Calculated properties

r2SCAN run on amorphous Mg40B21Ti21Zr18 (remark: a learned potential made the glass; the alloy has partly unmixed) finished: DC electrical resistivity at 300 K in the Kubo–Greenwood formalism = 193 μΩ-cm
r2SCAN run on Ta3Si2 glass (remark: a learned potential made the glass) finished: DC electrical resistivity at 300 K in the Kubo–Greenwood formalism = 191 μΩ-cm
r2SCAN run on non-crystalline MoTiAlNb (atomic ratio Mo:Ti:Al:Nb = 58:16:14:12) (remark: a learned potential made the glass; some cells are partly ordered) finished: DC electrical resistivity at 300 K in the Kubo–Greenwood formalism = 134 μΩ-cm
r2SCAN run on non-crystalline ZrCuTi (atomic ratio Zr:Cu:Ti = 39:33:28) (remark: a learned potential made the glass; some cells are partly ordered) finished: DC electrical resistivity at 300 K in the Kubo–Greenwood formalism = 168 μΩ-cm
r2SCAN run on non-crystalline ZrSi (atomic ratio Zr:Si = 62:38) (remark: a learned potential made the glass) finished: DC electrical resistivity at 300 K in the Kubo–Greenwood formalism = 219 μΩ-cm
r2SCAN run on non-crystalline NiTiMo (atomic ratio Ni:Ti:Mo = 54:27:19) (remark: a learned potential made the glass) finished: DC electrical resistivity at 300 K in the Kubo–Greenwood formalism = 158 μΩ-cm
r2SCAN run on amorphous Mo56Ni32Nb12 (remark: a learned potential made the glass) finished: DC electrical resistivity at 300 K in the Kubo–Greenwood formalism = 115 μΩ-cm
r2SCAN run on amorphous Ti75Al25 (remark: a learned potential made the glass; some cells are partly ordered) finished: DC electrical resistivity at 300 K in the Kubo–Greenwood formalism = 209 μΩ-cm